Calculations on Ga1 Ge2 K1 O6 [C222₁] with DFT-r2SCAN yield an enthalpy of formation of -1.94 eV atom⁻¹.
With DFT-r2SCAN, we obtain for Al1 Ir1 Si1 [F4̄3m] a solar-weighted absorptance of a planar surface of 29 %, a Q_LSP (−ε′/ε″) at 532 nm of 0.32, a R(532 nm) of 42 %, a daylight transmittance at a film thickness of 10 nm of 52 % and a reflectance contrast between polarisations at 532 nm of 0 points.
Calculations on As2 Hg1 O6 [P3̄1m] (temperature: 300) with Boltzmann equation in PET-MAD, on a structure that the potential relaxed and DFT didn't yield an average phonon thermal conductivity at room temperature from Boltzmann transport with an ML potential of 8.03 W/mK, a BTE-calculated κ_latt in the direction of easiest heat flow at room temperature (ML interatomic potential) of 10.30 W/mK, a MLIP-BTE phonon thermal conductivity at room temperature, minimised over all directions of 3.48 W/mK, a κph anisotropy ratio (max/min, 300 K, MLFF + BTE) of 2.96, an isotopically pure mean κL at room temperature (MLIP, BTE) of 8.06 W/mK and a MLIP-predicted mean relative line width of the phonon modes at room temperature from the Peierls-Boltzmann equation of 1.1 %.
With vdW-DF-cx, we obtain for Li(NH3)I [Cmc21] a calculated band-gap energy of 4.11 eV.
With DFT-r2SCAN, we obtain for Be3 Ru1 [I4/mmm] a calculated band-gap energy of 0.00 eV.
Calculations on SrCaNi2P2 [P63/mmc] with DFT-r2SCAN yield an intrinsic (phonon-limited) resistivity along the easy transport direction at room temperature of 12.14 uOhm cm, a resistivity anisotropy ρ_max/ρ_min of 88.19, an electrical resistivity due to phonon scattering at 77 K, calculated with Ziman's formula and the r2SCAN functional of 2.29 uOhm cm, a temperature coefficient of resistivity (TCR) due to electron-phonon scattering at room temperature, calculated with r2SCAN of 0.38 % per K, a Drude momentum relaxation time at room temperature calculated with r²SCAN of 12.9 fs and a r2SCAN plasma frequency of 4.58 eV.
Calculations on antifluorite potassium telluride with DFT-HSE06 yield a calculated smallest valence-to-conduction band separation at the same k-point of 2.99 eV.
With DFT-r2SCAN, we obtain for LaRu4Ir4Ga8 [I4/mmm] a cell volume per atom of 15.2 Å³/atom.
Calculations on Zr5Sb4 [P63/mcm] with r2SCAN+rVV10, from the Fermi surface yield a ⟨ωp⟩ of 3.08 eV.
Calculations on α-lithium iodate with DFT-r2SCAN yield a ρ of 4.52 g/cm³, a decomposition energy ΔEd (compound minus competing phases) of -66 meV atom⁻¹ and a cohesion energy of 3.27 eV atom⁻¹. Measurements on it find a density of 4.49 g/cm³.
With DFT-r2SCAN, we obtain for H1 I2 In1 [Immm] a ρ of 5.01 g/cm³, a decomposition energy ΔEd (compound minus competing phases) of 139 meV atom⁻¹ and a cohesion energy of 2.14 eV atom⁻¹.
With DFT-r2SCAN, we obtain for Sb2 Tc1 Zr6 [P6̄2m] a magnetization M of 0.06 μB/atom.
Calculations on O3 Se1 Th2 [P4/nmm] with r2SCAN+rVV10 yield an enthalpy of formation of -3.76 eV atom⁻¹.
With r2SCAN+rVV10, we obtain for Ba2 H1 I2 N1 [P2₁/c] a decomposition energy ΔEd (compound minus competing phases) of -44 meV atom⁻¹.
With r2SCAN+rVV10, we obtain for Mn2 P2 Sr1 [P3̄m1] a cell volume per atom of 20.9 Å³/atom.
With HSE06+D3, we obtain for Ag1 Au1 Br2 [Pccm] a magnetization M of 0.00 μB/atom.
With DFT (LDA), we obtain for Ca2 N1 Tl1 [R3̄m] a magnetization M of 0.00 μB/atom.
Calculations on Tl2CdSnSe4 [I-42m] with a fit to the RPA's screening (on r2SCAN's bands) yield a screening parameter of 1.19 Å⁻¹.
Calculations on Ba1 Ca1 Nb2 O6 [Imm2] with DFT-r2SCAN yield a transparency bandwidth above the lowest plasmon energy of 0.48 eV, a width of the photon-energy range with indefinite permittivity of 0.00 eV, a chroma √(a*² + b*²) of 56, a CIELAB L* of 38, a CIELAB a* of 53 and a color coordinate b* of 20.
With DFT-r2SCAN, we obtain for Mn3 Sb2 [P4₂/nmc] an average electron effective mass of 1.55 m_e.
Calculations on Pb2InI5 [I4/mcm] with r2SCAN+rVV10 yield a magnetization M of 0.00 μB/atom.
Calculations on C2 Hf1 Ta1 [R3̄m] with DFT-r2SCAN yield a ρ of 13.58 g/cm³, a cohesion energy of 8.32 eV atom⁻¹ and an electronic density of states at the Fermi level N(EF) of 0.27 per eV per atom. Measurements on Ta0.5Hf0.5C (alloy, rock salt, Fm-3m) find a density of 13.6 g/cm³ (X-ray diffraction).
With DFT-r2SCAN, we obtain for Ba2 Bi2 Pt1 [Imm2] a ρ of 8.21 g/cm³, a decomposition energy ΔEd (compound minus competing phases) of 58 meV atom⁻¹, a cohesion energy of 3.78 eV atom⁻¹ and an electronic density of states at the Fermi level N(EF) of 0.35 per eV per atom.
Calculations on Cu1 Hf1 S3 Tl1 [Cmcm] with r2SCAN+rVV10 yield a ρ of 7.18 g/cm³, a decomposition energy ΔEd (compound minus competing phases) of -74 meV atom⁻¹ and a cohesion energy of 4.90 eV atom⁻¹.